{"compound": "cubic lithium hexahydridoplatinate(IV)", "space_group": "Fm-3m, no. 225", "system": "holes in the valence band", "method": "r2SCAN + SOC", "largest ratio of power factor to scattering time at room temperature [×10¹⁰ W/(m K² s)]": 59, "largest ratio of power factor to scattering time at 600 K [×10¹⁰ W/(m K² s)]": 100, "largest ratio of power factor to scattering time at 900 K [×10¹⁰ W/(m K² s)]": 130}